Computed values

Within LAK on r2SCAN geometries, a Zn atom (neighbours O at 1.90, 1.94, 2.01 and 2.04 Å; nearest metal In at 3.08 Å; 3.99 Å from the defect) at an O vacancy holding one H (charge 0; as H on metal; the missing O was bonded to 3 In; nearest metals In at 2.3 Å, In at 2.3 Å, In at 3.0 Å, Zn at 3.2 Å and Ga at 3.2 Å) in reduced-density amorphous InGaZnO4 (ρ = 4.75 g cm⁻³) (remark: a learned potential made the glass; this form is never the stable one in HSE06) is found to have a N_s↑ − N_s↓ in the atom's PAW sphere of 0.001 electrons, a spin-up minus spin-down p occupancy of the atom's PAW sphere of 0.001 electrons and a n_d↑ − n_d↓ in the atom's PAW sphere of 0.003 electrons.
Within r2SCAN, a Ga atom (neighbours O at 1.82, 1.87, 1.97 and 1.98 Å; nearest metal Ga at 2.67 Å; 3.84 Å from the defect) at an O vacancy (charge +1; the missing O was bonded to 3 Ga; nearest metals Ga at 1.9 Å, Ga at 2.2 Å, Ga at 3.1 Å, Ga at 3.1 Å and Ga at 3.2 Å) in a-Ga2O3 (remark: a learned potential made the glass; this form is never the stable one in HSE06) is found to have a N_s↑ − N_s↓ in the atom's PAW sphere of 0.039 electrons, a spin-up minus spin-down p occupancy of the atom's PAW sphere of 0.044 electrons and a n_d↑ − n_d↓ in the atom's PAW sphere of 0.013 electrons.
A Ga atom (neighbours O at 1.85, 1.87, 1.88 and 1.88 Å; nearest metal Ga at 2.98 Å; 5.17 Å from the defect) at an O vacancy with one H 2.8 Å away (charge 0; as H on metal; the missing O was bonded to 1 In and 2 Ga; the metals nearest to the vacant site are Ga at 2.1 Å, In at 2.2 Å, Ga at 2.6 Å, In at 2.8 Å and Ga at 3.2 Å) in a-InGaO (In:Ga = 1:5) was studied in HSE06 on r2SCAN geometries (remark: a learned potential made the glass; this form is never the stable one in HSE06), where its N_s↑ − N_s↓ in the atom's PAW sphere equals 0.003 electrons, its spin-up minus spin-down p occupancy of the atom's PAW sphere equals 0.002 electrons and its n_d↑ − n_d↓ in the atom's PAW sphere equals 0.001 electrons.
Within LAK on r2SCAN geometries, an O atom (neighbours Ga at 1.83 Å (which has 4 O), Ga at 1.83 Å (3 O), Zn at 1.99 Å (4 O); 3.3 Å from the defect) at an O vacancy (charge +1; the missing O was bonded to 2 Ga and 1 Zn; nearest metals Ga at 1.8 Å, Zn at 1.9 Å, Ga at 2.2 Å, Ga at 2.7 Å and Zn at 3.3 Å) in amorphous Ga-Zn oxide (Ga:Zn = 2:1) (remark: a learned potential made the glass; this form is never the stable one in HSE06) is found to have a N_s↑ − N_s↓ in the atom's PAW sphere of 0.006 electrons and a spin-up minus spin-down p occupancy of the atom's PAW sphere of 0.057 electrons.